* orthorhombic LaClF2 [#63]: r2SCAN energy separation ΔE to the next valence band 0.42 eV
* L12 LuPt3: r2SCAN (remark: metallic, and in good metals electrons carry most of the heat) Pugh's ratio B/G 2.34, longitudinal elastic wave velocity (vl) 4.09 km s⁻¹, shear-wave speed cs 2.14 km s⁻¹, average acoustic velocity 2.39 km s⁻¹, T_Debye 279 K, minimum lattice thermal conductivity κ_min 0.71 W/(m K)